Simulation summary

Substitutional Ge on the C site at the interstitial-type Frank partial dislocation in cubic C (Fd-3m, No. 227) (Burgers vector 1/3⟨111⟩, line along ⟨110⟩, fault plane (111), core structure: 5/7 ring, with every atom fourfold, one defect per 10.1 Å of line) was studied in DFT (r2SCAN), where its distance from Ge to its nearest atom (in the bulk, charge 0) equals 1.77 Å, its Löwdin charge of Ge (in the bulk, charge 0) equals 1.05 e and its relaxation volume (in the bulk, charge 0) equals 11.0 Å³. Ge on As's site at the B core of the 90° Shockley partial in BAs (F-43m) (Burgers vector 1/6⟨112⟩, line along ⟨110⟩, glide plane (111), core structure: glide set, with the double-period reconstruction, one defect per 13.5 Å of line) was studied in DFT (r2SCAN), where its distance from Ge to its nearest atom (at the core, charge -1) equals 2.08 Å, its Löwdin charge of Ge (at the core, charge -1) equals 0.38 e, its distance of its best site from the core's centre (charge -1) equals 3.9 Å and its excess Voronoi volume of its best site in the clean core (charge -1) equals 8.6 %.